{"compound": "amorphous-phase InGaZnO4", "system": "O atom (bonded to 2 In and 1 Ga; 2.86 Å from the defect) at an O vacancy (charge 0; the missing O was bonded to 2 Ga and 1 Zn; nearest metals Ga at 1.1 Å, Zn at 2.1 Å, Ga at 2.8 Å, Ga at 3.0 Å and Ga at 3.2 Å)", "method": "r2SCAN meta-GGA", "remark": "not checked against measurements; a learned potential made the glass; with the core hole its sign may differ", "O 1s XPS binding energy shift (initial-state approximation) referenced to the mean of all O sites in the defect-free film [eV]": 0.02, "initial-state chemical shift of the O 1s XPS binding energy from the same atom's defect-free value [eV]": 0.02}
{"compound": "AlN(0001) with a mixed termination of 75% Al–NH2 and 25% Al–NH3, after F replaces 1.0 × 10¹⁴ NH2 per cm²", "system": "surface area of 1.00 nm² per cell", "method": "RPBE//r²SCAN+rVV10", "remark": "the polar slab has an unscreened field", "vacuum level offset between the modified and unmodified surfaces (modified minus unmodified), referenced to the bulk-like region of the slab [eV]": 0.36}